DFT results

MeOH adsorbed on GaN(10-10), with one F on each top Ga and one H on each top N (coverage 1.01 per nm², intact) was studied in r2SCAN+rVV10, where its energy cost of deforming the surface to its adsorbed geometry equals 0.09 eV, its energy cost of distorting the adsorbate from its free geometry to its adsorbed geometry equals 0.01 eV, its adsorbate-slab interaction energy, excluding deformation energies equals -0.94 eV, its Ec^nl contribution to E_ads equals -0.17 eV, its ΔZPE_ads equals 0.05 eV and its ω_max of the adsorbate (harmonic) equals 3731 cm⁻¹.